DFT results

formula  space group  system  theory  remark  result
wurtzite gallium nitride  P63mc  substitutional Be on the Ga site neighboring substitutional Al on the Ga site (Be_Ga–Al_Ga), charge 0, Cs symmetry, atom: the defect's Al, with 4 N as neighbours  r2SCAN meta-GGA  -  Einstein frequency along the stiffest axis (all other atoms fixed) 479 1/cm; Einstein-oscillator wavenumber ν̃_E for one atom vibrating along its second-stiffest axis in an otherwise rigid lattice 462 1/cm; Einstein wavenumber along the softest principal axis (all other atoms fixed) 416 1/cm
cubic BAs  F-43m  C on As's site next to interstitial H, charge -1, C3v symmetry, atom: the defect's H, with 1 B as neighbours  r2SCAN meta-GGA  further local modes may be missing  Einstein frequency along the stiffest axis (all other atoms fixed) 2070 1/cm; Einstein-oscillator wavenumber ν̃_E for one atom vibrating along its second-stiffest axis in an otherwise rigid lattice 863 1/cm; Einstein wavenumber along the softest principal axis (all other atoms fixed) 863 1/cm
4H-silicon carbide  P63mc  substitutional S on the C site neighboring substitutional B on the Si site (S_C–B_Si), 4H polytype, charge 0, C3v symmetry, atom: the defect's B, with 3 C and 1 S as neighbours  HSE06 at r2SCAN's lattice  -  Einstein frequency along the stiffest axis (all other atoms fixed) 705 1/cm
zinc-blende GaAs  F-43m  Mg on Ga's site next to O on As's site, charge -2, Cs symmetry, atom: the defect's Mg, with 1 O, 3 As and 3 Ga as neighbours  r2SCAN meta-GGA  -  Einstein frequency along the stiffest axis (all other atoms fixed) 327 1/cm; Einstein-oscillator wavenumber ν̃_E for one atom vibrating along its second-stiffest axis in an otherwise rigid lattice 226 1/cm; Einstein wavenumber along the softest principal axis (all other atoms fixed) 193 1/cm